ωB97M-V//ωB97X-D3(BJ) predicts that gaseous HfCl(OMe)2 (name: chlorodimethoxohafnium) has a Hf 6s component of the MO hosting the attached electron after geometry relaxation of the anion of 47 %, a Hf 5d component of the MO hosting the attached electron after geometry relaxation of the anion of 43 %, a fraction of the relaxed anion's excess-electron orbital outside the occupied free-atom shells of 7 % and a root-mean-square (RMS) radius of the orbital occupied by the extra electron in the geometry-optimized anion of 2.3 Å.
ωB97M-V//ωB97X-D3(BJ) predicts that gaseous Hf(NMe2)2(OH) (name: bis(dimethylamido)(hydroxo)hafnium) has a Hf 6s component of the MO hosting the attached electron after geometry relaxation of the anion of 41 %, a Hf 5d component of the MO hosting the attached electron after geometry relaxation of the anion of 40 %, a H 1s component of the MO hosting the attached electron after geometry relaxation of the anion of 4 %, a fraction of the relaxed anion's excess-electron orbital outside the occupied free-atom shells of 11 % and a root-mean-square (RMS) radius of the orbital occupied by the extra electron in the geometry-optimized anion of 2.4 Å.